Calculated properties

1. Ga4Te2SeS (P3m1), -1.6% uniaxial strain along [11-20]: MACE-MPA-0+D3(BJ) (machine-learned potential) volume 26 Å³/atom
2. Co2NiPtGe2Si2 (I4mm, tetragonal): r2SCAN+rVV10 (remark: doubtful: it includes the strain energy of another functional's geometry) formation energy -0.2 eV/atom
3. Ga2AlN3 (P3m1, trigonal), -1% biaxial strain in the (0001) plane: GGA-PBEsol lattice constant a 3.127 Å, lattice constant c 15.44 Å, density 5.294 g/cm³, mean distance to the nearest neighbour 1.911 Å, shortest distance from Al to its first shell of neighbours 1.894 Å, longest distance from Al to its first shell of neighbours 1.902 Å
4. KScSn2O6 (P4/mmm, tetragonal): GGA-PBEsol electron effective mass 0.22 m_e